First-principles data

Sr2CaSnTe3Se (Pm) / r2SCAN meta-GGA / volume: 34 Å³/atom